compound, space group, experimental value, theory, computed E_gap [eV]
barytocalcite BaCa(CO3)2, -, -, hybrid DFT (HSE06), 6.71
MgCd2ZnSe4, I-4, -, hybrid DFT (HSE06), 2.23
CsSbTeO6, P312, -, hybrid DFT (HSE06), 4.58
lithium barium antimonide (LiBaSb), Pnma, -, hybrid DFT (HSE06), 1.05
Cd8Si8Sb15O, C2, -, HSEsol, 0.00
ordered Mg0.5Zn0.5Se, P-4m2, -, DD-r2SCANH with spin-orbit coupling, 3.46
Ca2BN2F, Pnma, -, hybrid DFT (HSE06), 4.13
gallium sulfide (GaS), Pnnm, GaS (β): band gap 2.5 eV (indirect), hybrid DFT (HSE06), 2.65